Formula	Case	Method	Remark	Result
H:Si(001)-2×1	band of the bend of SiH bonded to B and two Si (mixed with the wag of BH2 bonded to two Si; the lower in wavenumber of 2 such; one mode per cell) at the reacting site after the step BH3(g) + H* → BH2* + H2(g) (at a surface Si atom), lateral cell size 2.4 nm²	rev-vdW-DF2	not checked against measurements; the product may have lower forms	absolute IR intensity A per cell (E-field perpendicular to the surface) 0.6 km/mol
alpha-cristobalite SiO2 (101) surface carrying 4.9 × 10¹⁴ single silanols/cm²	band of the O-H stretch of weakly hydrogen-bonded OH bonded to Si (one mode per cell) at the reacting site before the step O-H* + Ru(EtCp)(dmpd) → O-Ru(EtCp)* + Hdmpd (dmpd = 2,4-dimethylpentadienyl), lateral cell size 1.6 nm²	GGA-PBEsol	not checked against measurements; rough, from few k-points	IR intensity per cell summed over both in-plane directions 540 km/mol
β-Si3N4(0001) surface terminated with 6.0 NH2 and 6.0 NH per nm²	band of the Hf-O stretch of O bonded to C and Hf (mixed with the torsion of NH2 bonded to Si; one mode per cell) at the reacting site after the step N-H* + Hf(MeCp)2Me(OMe) → N-Hf(MeCp)2(OMe)* + CH4, lateral cell size 1.5 nm²	GGA-PBEsol	not checked against measurements; the product may have lower forms; less sure, as it couples to atoms that were held; rough, from few k-points	IR intensity per cell summed over both in-plane directions 65 km/mol